Zn2Fe6S11 (C2) by DFT (r2SCAN) => bulk modulus 36 GPa
Fe2MoO6 (R3m) by r2SCAN+U => bulk modulus 98 GPa
Zr3FeB4 (Pmmm), without spin polarization by DFT (r2SCAN) => bulk modulus 211 GPa
Cd3IrO6 (P-31c) by DFT (r2SCAN) => bulk modulus 121 GPa